DFT results

HSE06 on r2SCAN geometries predicts that a Ga atom (bonded to 4 O; 3.22 Å from the defect) at an O vacancy (charge 0; the missing O was bonded to 2 Ga and 1 Zn; nearest metals Ga at 1.6 Å, Zn at 1.7 Å, Ga at 2.8 Å, Zn at 3.0 Å and Ga at 3.2 Å) in a-GaZnO (Ga:Zn = 1:1) (remark: such values missed their lab check; a learned potential made the glass) has a quadrupole coupling C_Q of ⁷¹Ga of 14.2 MHz.
HSE06 on r2SCAN geometries gives a Ga atom (bonded to 5 O; 3.79 Å from the defect) at an O vacancy (charge 0; the missing O was bonded to 3 In and 1 Ga; nearest metals Ga at 1.6 Å, In at 1.8 Å, In at 2.6 Å, In at 2.7 Å and Ga at 3.2 Å) in amorphous In-Ga-Zn oxide (In:Ga:Zn = 1:4:1) (remark: such values missed their lab check; a learned potential made the glass) a quadrupole coupling C_Q of ⁷¹Ga of -12.9 MHz.
r2SCAN meta-GGA gives a Ga atom (bonded to 4 O; 3.00 Å from the defect) at an O vacancy (charge +2; the missing O was bonded to 3 Ga; nearest metals Ga at 1.9 Å, Ga at 2.2 Å, Ga at 2.3 Å, Ga at 3.0 Å and Ga at 3.5 Å) in a-GaZnO (Ga:Zn = 5:1) (remark: such values missed their lab check; a learned potential made the glass) a quadrupole coupling C_Q of ⁷¹Ga of -17.5 MHz and a field-gradient asymmetry η of 0.60.
HSE06 on r2SCAN geometries predicts that a Ga atom (bonded to 4 O at 1.83 to 1.90 Å) in amorphous In-Ga oxide (In:Ga = 1:2) (defect-free, quenched sample 7) (remark: such values missed their lab check; a learned potential made the glass) has a quadrupole coupling C_Q of ⁷¹Ga of -24.2 MHz.
r2SCAN meta-GGA gives a Ga atom (bonded to 4 O; 3.32 Å from the defect) at an O vacancy holding one H (charge -1; as H on metal; the missing O was bonded to 3 Ga; nearest metals Ga at 1.5 Å, Ga at 1.7 Å, Ga at 2.0 Å, Ga at 3.1 Å and Ga at 3.3 Å) in Ga₂O₃ (amorphous) (remark: such values missed their lab check; a learned potential made the glass; metals trap two of the electrons) a quadrupole coupling C_Q of ⁷¹Ga of 15.0 MHz and a field-gradient asymmetry η of 0.26.
LAK on r2SCAN geometries gives a Ga atom (neighbours O at 1.87, 1.88, 1.89 and 2.05 Å; H at 1.74 Å; nearest metal In at 3.02 Å; 1.74 Å from the defect) at an O vacancy holding two H (charge 0; as two H on metals; the missing O was bonded to 1 In and 2 Ga; nearest metals Ga at 2.0 Å, In at 2.0 Å, Ga at 2.4 Å, Ga at 3.0 Å and Ga at 3.2 Å) in a-InGaO (In:Ga = 1:5) (remark: such values missed their lab check; a learned potential made the glass) a quadrupole coupling C_Q of ⁷¹Ga of 17.5 MHz and a field-gradient asymmetry η of 0.43.
HSE06 on r2SCAN geometries predicts that a Ga atom (bonded to 4 O at 1.82 to 1.91 Å) in a-GaZnO (Ga:Zn = 2:1) (sample 7, generated by quenching, no defect introduced) (remark: such values missed their lab check; a learned potential made the glass) has a quadrupole coupling C_Q of ⁷¹Ga of 20.5 MHz.
LAK on r2SCAN geometries predicts that a Ga atom (bonded to 4 O; 3.95 Å from the defect) at an O vacancy holding one H (charge -1; as H on metal; the missing O was bonded to 1 In, 1 Ga and 1 Zn; nearest metals In at 1.8 Å, Zn at 2.1 Å, Ga at 2.3 Å, In at 3.2 Å and In at 3.3 Å) in amorphous oxide with a metal composition of In:Ga:Zn = 2:3:1 (remark: such values missed their lab check; a learned potential made the glass; it may ionize in a larger cell; metals trap two of the electrons, and in HSE06 such forms are almost never as stable as charge +1; includes a lasting rearrangement of the glass) has a quadrupole coupling C_Q of ⁷¹Ga of 20.1 MHz.